Simulation summary

vdW-DF2 run on monoclinic Be2Ge2PAs3 in C2, monoclinic, Ge-site Sn, 1 in 8 (remark: doubtful: it includes the strain energy of another functional's geometry) finished: substitution energy = 0.21 eV
r²SCAN run on NiZnAl4 in Fddd, Sn substituting for Al, 1 in 16 finished: substitution energy = 0.49 eV
r²SCAN run on shandite (Ni3Pb2S2), Ni-site Mg, 1 in 12 (remark: doubtful) finished: substitution energy = -0.21 eV
r²SCAN run on anatase titanium(IV) oxide in I41/amd, tetragonal, Ti-site Mg, 1 in 10 finished: substitution energy = 6.72 eV
MACE-MPA-0 (machine-learned potential) run on wolframite-type scandium orthotantalate, O-site As (next to 2 Sc and 1 Ta), 1 in 16 finished: substitution energy = 7.81 eV
HSE06 run on YSi3 in I4/mmm, Ti substituting for Y (17-fold site), 1 in 8 finished: substitution energy = 1.97 eV
PBEsol run on tetragonal AgAl3As2Te2 in P-4m2, tetragonal, Te-site I, 1 in 8 (remark: doubtful) finished: substitution energy = 0.76 eV
PBEsol run on triclinic PtSi3As2 in P1, triclinic, Pt-site Pd (site 2 of 2), 1 in 6 finished: substitution energy = 0.76 eV
LDA run on O1-nickel(IV) oxide, O-site P, 1 in 18 (remark: doubtful: it includes the strain energy of another functional's geometry) finished: substitution energy = -1.58 eV
HSE06 run on infinite-layer SrCuO2 in P4/mmm, tetragonal, Cu-site Bi, 1 in 8 (remark: doubtful: the cell isn't fully relaxed) finished: substitution energy = 0.02 eV
HSE06 run on rhombohedral Sc2ZnO4 in R3m, rhombohedral, O-site F (site 2 of 4), 1 in 16 (remark: doubtful: it includes the strain energy of another functional's geometry) finished: substitution energy = 2.04 eV
SevenNet-l3i5 (machine-learned potential) run on Mo2C in P-31m, N substituting for C (site 1 of 2), 1 in 9 finished: substitution energy = -0.60 eV
MACE-MPA-0 (machine-learned potential) run on ScInN2 in R3m, S substituting for N (site 2 of 8), 1 in 24 finished: substitution energy = 0.50 eV
r²SCAN run on high-temperature hexagonal barium aluminum oxide, O-site P (5-fold site), 1 in 24 finished: substitution energy = 7.15 eV
PBEsol run on hexagonal Ti3SiN2 in P63/mmc, hexagonal, Si-site Ge, 1 in 8 finished: substitution energy = 0.12 eV
HSE06 run on tetragonal TaSiC2 in P-4m2, tetragonal, Ta-site Nb, 1 in 8 (remark: doubtful: it includes the strain energy of another functional's geometry) finished: substitution energy = 0.19 eV
PBEsol run on tetragonal SrRhGeSi2 in I4mm, tetragonal, Si-site Ga, 1 in 10 finished: substitution energy = 0.24 eV
r2SCAN+D3(BJ)+SOC run on chalcostibite copper antimony disulphide, Sb-site Au, 1 in 8 (remark: doubtful: it includes the strain energy of another functional's geometry) finished: substitution energy = 1.31 eV
PBEsol run on cubic K2NbSnO6 in Fm-3m, cubic, Nb-site vanadium, 1 in 4 finished: substitution energy = 2.15 eV
r²SCAN run on A15 Nb3Sn in Pm-3n, Li substituting for Nb, 1 in 24 finished: substitution energy = 0.52 eV
WC run on ScAlO3 perovskite in Pnma, Ni substituting for Al, 1 in 8 (remark: doubtful: it includes the strain energy of another functional's geometry) finished: substitution energy = 6.30 eV
PET-OMat-S (machine-learned potential) run on triclinic In3Ga2AlAs6 in P1, triclinic, As-site Si (site 1 of 3), 1 in 18 finished: substitution energy = 1.17 eV
rMS-RPBEl run on B2 osmium monosilicide, Os-site Cu, 1 in 16 finished: substitution energy = 1.95 eV
PBEsol run on tetragonal Sc2Sn3Bi in I41/amd, tetragonal, Sn-site Sb (next to 2 Bi, 6 Sc and 4 Sn), 1 in 12 (remark: doubtful: it relaxed to a cell whose proportions differ from the given one's by over 8%) finished: substitution energy = -0.10 eV
MACE-MPA-0 (machine-learned potential) run on triclinic La6SnP2Se3 in P-1, triclinic, Se-site Te (site 1 of 2), 1 in 9 finished: substitution energy = 0.96 eV
PBEsol run on rhombohedral Ga7P3As3Sb in R3m, rhombohedral, Ga-site Sn (site 5 of 7), 1 in 21 (remark: doubtful: it relaxed to a cell whose proportions differ from the given one's by over 8%) finished: substitution energy = 1.29 eV
r2SCAN+D4 run on monoclinic caesium tetraiodocadmate in P21/m, monoclinic, Cd-site Al, 1 in 4 (remark: doubtful: it includes the strain energy of another functional's geometry) finished: substitution energy = 1.24 eV
HSE06 run on antifluorite magnesium methanide, Mg-site Mn, 1 in 32 (remark: doubtful: it includes the strain energy of another functional's geometry) finished: substitution energy = 0.28 eV
PET-MAD-S 1.6 (machine-learned potential) run on tetragonal Sr2Rh3PtGa4 in P-4m2, tetragonal, Ga-site Zn (site 2 of 3), 1 in 16 finished: substitution energy = 0.46 eV
PBEsol run on tetragonal Ca4InSb in P4/mmm, tetragonal, Sb-site Cd, 1 in 4 finished: substitution energy = 2.68 eV
r2SCAN+SOC run on hexagonal V4ZnGeC2 in P-6m2, hexagonal, C-site N, 1 in 8 finished: substitution energy = -1.12 eV
PBEsol run on Pd3CuSe6 in R3, Fe substituting for Pd (site 1 of 3), 1 in 12 (remark: doubtful) finished: substitution energy = 0.09 eV